Computed values

r2SCAN+rVV10 gives an antipolar o-Hf<sub>0.5</sub>Zr<sub>0.5</sub>O<sub>2</sub> (001) film (Pbca, freestanding, 6 cation layers thick) (hkl referred to a 10.0×5.2×5.1 Å cell, Hf/Zr alternating planes, clean surfaces, 2 Gd substituting Hf and 1 O vacancy per 53 Å², dopants in cation layer 2) (remark: not checked against measurements; includes a lasting rearrangement of the host) an average effective coordination number of Gd of 7.85, an average bond length d<sub>avg</sub> at the Gd site of 2.385 Å, an average Bader effective charge of Gd of 2.13 e, a shortest Gd–Gd distance of 4.52 Å, a d<sub>min</sub>(Gd–V_O) of 1.36 Å and a bond-vector change averaged over bonds far from the dopants of 0.03 Å.

r2SCAN+rVV10 predicts that an isolated slab with 6 metal-atom layers built from bulk P21/c ZrO<sub>2</sub> in the (-111) orientation (2 × H<sub>2</sub>O on each surface, 2 Gd replacing Zr with 1 O vacancy per 44 Å², dopants in cation layer 1) (remark: not checked against measurements) has an average effective coordination number of Gd of 6.0, an average bond length d<sub>avg</sub> at the Gd site of 2.293 Å, an average Bader effective charge of Gd of 2.12 e, a shortest Gd–Gd distance of 3.63 Å, a d<sub>min</sub>(Gd–V_O) of 3.80 Å and a bond-vector change averaged over bonds far from the dopants of 0.01 Å.